Computed values

Compound  Space group  System  Method  Result
trigonal Cd1 Mg4 S5  P3m1  -  r²SCAN, at 300 K with vibrations  phonon-corrected volume V at 300 K from the r2SCAN meta-GGA 23.39 Å^3/atom
orthorhombic As2 In2 S1 Se2 Zn3  Imm2  start: r²SCAN, carriers: electrons  G₀W₀@r²SCAN, with spin-orbit coupling where it matters, averaged at 300 K  mean G₀W₀ electron effective mass 0.10 m_0
rhombohedral C5 Ti4 Zr1  R-3m  -  r²SCAN, Reuss's bound at 300 K  B_R (300 K, r2SCAN) 243.7 GPa
rhombohedral sodium tin trichloride  R3c  -  r²SCAN  minimum principal converse piezoelectric coefficient d with the field along the polar axis 14.0 pC/N; maximum thickness-shear electromechanical coupling coefficient k² 28.8 %; largest thin-film transverse piezoelectric coefficient e31,f 0.32 C/m2; maximum energy harvesting figure of merit e31,f²/ε 1.3 GPa
cubic Al2 Ga2 Mn1  Pn-3m  -  r²SCAN  mass density 4.72 g/cm^3; formation energy with respect to competing phases 73 meV/atom; cohesive energy E_c 3.31 eV/atom; density of states at the Fermi energy 0.25 per eV per atom
TbGa3  P63/mmc  -  r²SCAN  bulk resistivity at room temperature 20.8 uOhm cm
orthorhombic barium diselenide  C222₁  temperature: 300  Boltzmann equation in r²SCAN+rVV10  average κ_L at 300 K (BTE, r2SCAN) 1.45 W/mK; worst-direction phonon thermal conductivity k_ph at 300 K (Boltzmann transport, r2SCAN) 1.27 W/mK; κ_L anisotropy (max/min) at 300 K from the r²SCAN phonon BTE 1.30; ⟨Γ/ω⟩ (phonon BTE, r2SCAN, 300 K) 2.81 %; Wigner coherence term as a fraction of the total lattice thermal conductivity at 300 K (r2SCAN, Boltzmann transport) 10.97 %
orthorhombic Be1 Mg3 S4  Pmn2₁  -  r²SCAN  r2SCAN high-frequency relative permittivity 4.04
InGe2As  Pmm2  -  HSE  calculated VBM–CBM gap 0.32 eV
trigonal Cd1 K1 Pr1 S4 Zn1  P3m1  carriers: electrons  a thermal average over PBEsol's bands (fitted to HSE06's)  electron conductivity mass m*_c from the HSE06 band structure 0.587 m_0
rhombohedral Bi1 Cd1 O3  R3  -  r²SCAN  B_0 134 GPa
rhombohedral Li2 N7 Sc2 Y4  R-3m  -  r²SCAN  B_0 153 GPa